Crystal & Space group & Case & Functional & Remark & Result \\
\hline
Sn2BiSbSe5 & Cmc21 & - & HSE06 & - & computed lowest direct bandgap 0.640 eV \\
hexagonal LiNi$_{5}$ intermetallic & P-62m, #189 & - & PBEsol & - & volume 10.4 A^3/atom \\
monoclinic Mg$_{4}$Hg$_{3}$CdS$_{2}$Se$_{6}$ & Cm, #8 & under uniaxial strain of -2% in the [010] direction & HSE06 & - & volume 26.8 A^3/atom \\
trigonal calcium lead oxide Ca$_{2}$PbO$_{3}$ & P-3m1, #164 & - & LDA & - & lowest optical-branch frequency at the BZ center (negative for an imaginary mode) 67.74 cm^-1 \\
monoclinic HgCu$_{2}$SiSeTe$_{3}$ & Cm, #8 & - & HSE06 & doubtful: it includes the strain energy of another functional's geometry & ΔH$_{f}$ -0.27 eV/atom \\
La2ScTe & R-3m & - & r2SCAN & - & theoretical density 5.458 g cm⁻³; mean NN distance 3.278 Å; length of lattice vector a 4.132 Å; lattice constant c 27.80 Å; mean distance between the scandium site and the 6 closest atoms 3.424 Å \\
trigonal titanium tantalum aluminum nitride Ti$_{3}$TaAl$_{2}$N$_{2}$ & P-3m1, #164 & under uniaxial strain of -0.5% in the [11-20] direction & r2SCAN & - & computed band gap E$_{g}$ 0.00 eV \\
rhombohedral Hf$_{4}$Mo intermetallic & R-3m, #166 & lattice parameters set to Ta$_{4}$Mo values & PET-OMat-S (machine-learned potential) & - & c$_{44}$ 46.69 GPa; ν$_{VRH}$ 0.381; longitudinal acoustic velocity (polycrystalline average) 4.247 km/s; polycrystalline transverse sound velocity 1.861 km/s; elastic Debye temperature θ$_{D}$ 240.1 K \\